At the BEEF-vdW level, Cu2Se4SiSr (I-42m, #121) shows an electron effective mass m* of 0.16 m0.
At the r2SCAN level, CdCu2S2Se2Si (C2, #5) shows an electron effective mass m* of 0.16 m0.
According to MS1, the lead cadmium sulfide PbCd3S4 (I-42m, #121) has an electron effective mass m* of 0.64 m0.
According to optB86b-vdW, ordered CdS0.25Se0.5Te0.25 (Pmm2, #25) has an electron effective mass m* of 0.05 m0.
According to LAK, AsBe4CsP2 (P4/mmm, #123) has an electron effective mass m* of 0.38 m0.
At the r²SCAN+rVV10 level, CdPb4S3Se2 (I4mm, #107) shows an electron effective mass m* of 0.20 m0.
At the r2SCAN level, O2SSc2 (P-3m1, #164) shows an electron effective mass m* of 0.80 m0.
At the MS0 level, Ge2SrTe3 (P-3m1, #164) shows an electron effective mass m* of 0.19 m0.
At the LDA level, Ba2Bi2O2TeS2 (C2/m) shows an electron effective mass m* of 0.34 m0.
At the HSE06 level, As4BeMgSi2 (I-4, #82) shows an electron effective mass m* of 0.36 m0.
At the r2SCAN level, ordered Sr0.25Ca0.75Cl2 (Pm-3m, #221) shows an electron effective mass m* of 0.77 m0.
At the TASK level, Sb4Se7Sn (P-3m1, #164) shows an electron effective mass m* of 0.22 m0.
According to LDA, AlGeKO4 (I-4, #82) has an electron effective mass m* of 0.48 m0.
At the HISS level, FH4K5 (C2/m, #12) (remark: doubtful) shows an electron effective mass m* of 0.65 m0.
At the PBEsol level, the zinc cadmium aluminum telluride ZnCd2Al2Te6 (P1, #1) shows an electron effective mass m* of 0.14 m0.
At the r2SCAN level, AgAlSTe (Cc) shows an electron effective mass m* of 0.18 m0.